{"compound": "m-hafnium oxide", "system": "Ba_{Hf}-V_{O} complex, charge +1, spin 1/2, on the O site with 3 Hf at a mean 2.08 Å, about C1 symmetry, nucleus: Hf with 7 O at 2.02 to 2.32 Å, 4.81 Å from the atom with the most spin", "method": "HSE06 hybrid DFT", "remark": "this charge is never the stable one; the isotropic part lacks core polarization", "¹⁷⁷Hf principal hyperfine coupling constant (smallest in magnitude) [MHz]": -0.65, "hafnium-177 hyperfine interaction tensor eigenvalue with the middle absolute value [MHz]": -0.76, "largest-magnitude principal value of the ¹⁷⁷Hf hyperfine tensor [MHz]": -0.81}